We ran Boltzmann equation in the hybrid HSE06, with Zn's mass set to 20 on zinc telluride (temperature: 300, mass of: Zn, mass: 20.0) and found that its average κL at room temperature (HSE06 BTE, one element's mass modified) is 32.74 W m⁻¹ K⁻¹, its lattice thermal conductivity along the most conductive direction at room temperature from the Boltzmann transport equation (HSE06, atomic mass of one element changed) is 32.74 W m⁻¹ K⁻¹, its HSE06 Boltzmann-transport lattice thermal conductivity κl along the poorest-conducting direction at room temperature after mass substitution on one element is 32.74 W m⁻¹ K⁻¹, its HSE06 BTE anisotropy factor of κ_lat (max/min over directions) at room temperature with the mass of one atomic species changed is 1.00, its average κL without isotope scattering at room temperature (HSE06 BTE, one element's mass modified) is 36.39 W m⁻¹ K⁻¹ and its mean relative phonon linewidth at room temperature (BTE, HSE06, one element's mass changed) is 0.75 %. When CsPb2F6 (space group Fm-3m, #225) is calculated with r2SCAN+rVV10, the density is 5.54 g/cm³, the energy relative to competing phases is 147 meV atom⁻¹, the crystal binding energy relative to isolated atoms is 3.87 eV atom⁻¹ and the D(EF) is 0.16 per eV per atom. When dicalcium uranate (space group P21/c, #14) is calculated with GGA-PBEsol, the net magnetization is 0.0 μ_B/atom. When BiGeSe3 (space group R3m, #160) is calculated with r2SCAN+rVV10, the formation energy is -0.2 eV atom⁻¹. We ran GGA-PBEsol on LaZnGa2AlP4O (space group P3m1, #156) and found that its volume is 19 A^3/atom. When Ga3Te2Se (space group Cmcm, #63) is calculated with r2SCAN+rVV10, the volume is 29 A^3/atom. When WOF2 (space group I4/mcm, #140) is calculated with r2SCAN+U, the formation energy is -2.4 eV atom⁻¹. We ran Boltzmann equation in the hybrid HSE06 on MgZnTe2 (space group Pna21) (temperature: 300) and found that its directionally averaged HSE06 κL at room temperature is 10.3 W m⁻¹ K⁻¹, its lowest directional lattice thermal conductivity at room temperature from the Boltzmann transport equation with HSE06 is 9.55 W m⁻¹ K⁻¹, its lattice thermal conductivity anisotropy ratio κ_max/κ_min at room temperature (BTE, HSE06) is 1.20, its phonon ⟨Γ/ω⟩ at room temperature (HSE06, BTE) is 1.00 % and its proportion of lattice thermal conductivity due to interband phonon tunnelling at room temperature (Boltzmann transport, HSE06) is 1.05 %. When Ca4ZnSi7 (space group P-6m2, #187) (spin-orbit: if heavy) is calculated with r²SCAN, the Allen-Dynes logarithmic average frequency ωln (r2SCAN, any SOC correction included) is 12.5 meV, the defect-free London length λL calculated with r2SCAN, including the spin-orbit correction if any is 71 nm, the coherence length ξ of the defect-free superconductor from r2SCAN, with any correction for spin-orbit interaction is 24 nm, the r2SCAN pairing gap variation over the Fermi surface, with spin-orbit correction if any is 56 % and the electron–phonon coupling constant times mean square phonon energy (r2SCAN, including any spin–orbit correction) is 509 meV². When Al2MoN4 (space group I-42d, #122) is calculated with r²SCAN, the net magnetization is 0.0 μ_B/atom. We ran r2SCAN+U on ordered W0.5Mo1.5O3 (space group P1, #1) and found that its modulus of rigidity (G) is 67 GPa and its modulus of elasticity in tension is 179 GPa. We ran GGA-PBEsol on the (10-1) facet of LiZr3TaN6 (space group C2, #5) and found that its surface energy γ is 1.2 J/m^2. When the (11-20) facet of ZnInAsTe (space group R3m, #160) is calculated with r2SCAN+rVV10, the IP is 5.3 eV. When ScAlCO (space group P63mc, #186) is calculated with HSE06 with spin-orbit coupling where it matters, at 300 K, the m*_DOS,e (HSE06) is 1.85 m0. When Mg2ZnSbAs (space group P3m1, #156) (temperature: 300) is calculated with Boltzmann equation in r2SCAN, the orientation-averaged phonon thermal conductivity at room temperature from r²SCAN Boltzmann transport calculations is 1.31 W m⁻¹ K⁻¹, the lowest directional κL at room temperature (r2SCAN, phonon BTE) is 1.11 W m⁻¹ K⁻¹, the anisotropy factor κ_lat(max)/κ_lat(min) at room temperature from the BTE with the r2SCAN meta-GGA is 1.27, the mean relative phonon linewidth at room temperature (BTE, r2SCAN) is 5.62 % and the r2SCAN BTE coherent share of κ_lat at room temperature is 14.02 %. When Tl2SrSb4Si4O20 (space group Pc, #7) is calculated with HSE, the theoretical smallest direct gap is 4.32 eV.